Simulation summary

RPBE ΔSCF on r2SCAN+rVV10 geometries gives a surface Ta atom (bonded to H and 10 Ta, and to Si and I of the adsorbate; 0.2 Å above the adsorbate-free surface's top heavy atom) beside reacted SiH2I2 (split into SiH (on Ta), H (on Ta) and 2 × I (on Ta)) on clean Ta(110) surface (adsorbate coverage of 0.81 per nm²) (remark: its lab check passed, but had no case like this; other products may be lower) a BE(Ta 4f7/2) relative to the Fermi edge with single-line experimental calibration of 22.32 eV and an E_B(Ta 4f7/2) − E_B(substrate Ta 4f7/2) of 0.75 eV.
RPBE ΔSCF on r2SCAN+rVV10 geometries predicts that a surface Ta atom (bonded to 5 N, and to N of the adsorbate; 0.3 Å below the adsorbate-free surface's top heavy atom; Ta-N 2.21 to 2.48 Å, Ta-adsorbate N 1.99 Å; one of 2 alike) beside reacted W(NtBu)2(NMe2)2 (split into C10H24N3W (on N and Ta) and C2H6N (on Ta)) on distorted, bare (100) slab of cubic TaN (adsorbate coverage of 0.65 per nm²) (remark: its lab check passed, but had no case like this; the thin slab distorts; the surface is metastable, as it has a lower form; the slab is probably too thin, so it may be 0.4 eV off; its calibration, in a metal, may not carry over; other products may be lower) has a BE(Ta 4f7/2) relative to the Fermi edge with single-line experimental calibration of 23.96 eV.